{"compound": "amorphous InGaZnO4", "system": "O atom (bonded to 2 In, 1 Ga and 1 Zn; 3.44 Å from the defect) at an O vacancy holding one H (charge -1; as H on metal; the missing O was bonded to 3 In and 1 Ga; nearest metals Ga at 1.5 Å, Zn at 1.9 Å, Ga at 2.2 Å, Zn at 3.2 Å and Ga at 3.3 Å)", "method": "r2SCAN", "remark": "not checked against measurements; a learned potential made the glass; metals trap two of the electrons, and in HSE06 such forms are almost never as stable as charge +1; without the cell's charged background, about 0.2 eV higher per unit of positive charge; with the core hole its sign may differ", "initial-state O 1s binding-energy shift (relative to its element's mean in the defect-free film) [eV]": 0.71, "initial-state O 1s binding-energy shift (relative to the same atom without the defect) [eV]": 0.03}